Calculated properties

Calculations on La₃As₂Se in Immm, #71 with phonons alone in r2SCAN, at 300 K yield an electronic mean free path ℓ at room temperature from r²SCAN, with any spin–orbit coupling correction included of 11.8 nm and a r2SCAN electron-phonon resistivity at room temperature, SOC-corrected where applicable of 21.76 uOhm cm.

Calculations on D019 YAl3 in P63/mmc (wavelength: 633, thickness: 10) with DFT (r2SCAN) yield a b* of -3, a chroma in the L*a*b* color space of 3, a solar absorptivity of a planar surface of 39 %, a T_vis (daylight, 10 nm thick film) of 14 %, a photon-energy span of the hyperbolic band of 0.00 eV and a variation of reflectance R with polarisation at 633 nm of 2 points.

With hybrid DFT (HSE06), we obtain for CuGeAsS in Pmn21 (temperature: 300) a BTE-calculated κ_latt in the direction of easiest heat flow at room temperature (DFT-HSE06) of 9.71 W/(m K), a HSE06-BTE average κ_lat at room temperature with no isotope scattering of 8.53 W/(m K), a 4ph share of heat-carrying phonon scattering at room temperature in HSE06 of 12.8 %, a MFP below which phonons contribute 50% of κ_lat at room temperature (HSE06, BTE) of 172.4 nm, a lattice thermal conductivity κ_a at room temperature (Boltzmann transport, HSE06 hybrid functional) of 9.71 W/(m K) and a HSE06 phonon thermal conductivity in the b direction at room temperature from Boltzmann transport theory of 7.47 W/(m K).

With r2SCAN+D4, we obtain for LaBiO₂I₂ in Pmma, #51 a magnetization M of 0.00 μB per atom.

Calculations on Pd5InAs in P4/mmm with DFT (r2SCAN) yield a shear modulus G of 59 GPa and an elastic modulus (E) of 157 GPa.

With r2SCAN+rVV10, we obtain for AuGeTe in P2₁3, #198 a majority-minus-minority spin polarisation of the current of 0.00 %, an rms Fermi velocity of 5.26 10⁵ m/s, a smallest unscreened plasma frequency for any polarisation direction of 3.63 eV, a ρ_0λ of 21.4 10⁻¹⁶ Ω m², a minimum ρλ over the transport axes of 21.4 10⁻¹⁶ Ω m² and a ρλ along the worst axis of 21.4 10⁻¹⁶ Ω m².

Calculations on ZrSnO4 in Cmmm with PBE0 yield a low-frequency dielectric constant of 17.8.

Calculations on CdZn₃Au₂Ga₂S₈ in P1, #1 with DFT (r2SCAN) yield an enthalpy of formation of -0.69 eV atom⁻¹.